Formula	Symmetry	System	lab value	Theory	Remark	Result
tetragonal ZnIn₂Hf	I4̄m2	-	-	HISS	without LO-TO splitting	highest phonon wavenumber at q = 0 (without LO–TO splitting) 179 cm-1
La3CuN3	P4/mmm	-	-	LDA	doubtful: it includes the strain energy of another functional's geometry	ΔHf -1.35 eV/atom
orthorhombic AuZnPd₂Sc₂	Amm2	-	-	HSE	-	calculated E_gap 0.00 eV
orthorhombic Ru₄Sr₂Ge₂AsP	Amm2	under biaxial strain of +2% in the (100) plane	-	MACE-MPA-0 (machine-learned potential)	-	strain-induced change in total energy 7.403 meV per atom; mean in-plane stress (negative in compression) 2.929 GPa
ScGa2Al2N5	R3m	-	-	HSE	-	ΔHf -1.10 eV/atom
orthorhombic BiInS₃	Cmc2₁	-	-	r2SCAN+D3(BJ)	-	ΔHf -0.63 eV/atom
Ba2Cd2Au4ZnCu	C222	-	-	LDA	doubtful	DOS near EF (about ±0.2 eV) 0.382 states/eV per atom
ScRhPd2	P4/mmm	-	-	SevenNet-0 (machine-learned potential)	-	lowest zone-center optical phonon frequency (negative if imaginary) 90.44 cm-1
orthorhombic Ga₂Co₃B₂	Cmmm	-	-	HSEsol	-	volume per atom 9.4 Å³/atom
trigonal BeSrAsH	P3m1	-	-	HSE	-	average electron effective mass 0.53 m_e
NaLaLiInCl6	R3	-	-	r2SCAN0+SOC	doubtful: the step to a band edge, which was taken from another method's bands, may not hold here	calculated E_gap 5.38 eV
monoclinic Zr₆MoTi₂N₃	C2/m	-	-	GGA-PBEsol	-	vL (polycrystal) 6.005 km/s; vt (polycrystal) 3.101 km/s; ΘD (elastic) 407.0 K
orthorhombic GeSSe	Pmn2₁	-	GeSSe (β): density 3.6 g/cm³ (phase obtained by shock compression)	r2SCAN+D3(BJ)	-	mass density 4.766 g cm⁻³; mean nearest-neighbour distance 2.441 angstrom; unit-cell edge length a 3.508 angstrom; b-axis lattice constant 6.052 angstrom; unit cell dimension c 12.06 angstrom; mean bond length between the Ge site and its 6 nearest neighbours 2.479 angstrom
tetragonal ZnBa	P4/mmm	-	-	r²SCAN	-	mass density 4.950 g cm⁻³; mean nearest-neighbour distance 3.535 angstrom; unit-cell edge length a 4.082 angstrom; unit cell dimension c 4.081 angstrom; shortest Zn nearest-neighbor distance 3.535 angstrom
monoclinic NbLaBa₂O₆	C2/m	-1% uniaxial deformation along [010]	-	r²SCAN	without LO-TO splitting	highest phonon wavenumber at q = 0 (without LO–TO splitting) 767 cm-1
γ′-Ni3Al	Pm-3m	+2.4% biaxial strain in the (110) plane	unstrained Ni3Al (Pm-3m): density 7.5 g/cm³	r²SCAN	-	mass density 7.433 g cm⁻³; mean nearest-neighbour distance 2.461 angstrom; shortest Ni–neighbor distance in the first coordination shell 2.461 angstrom; distance from Ni to its farthest first-shell neighbor 2.553 angstrom; lattice strain perpendicular to the (110) planes -1.316 %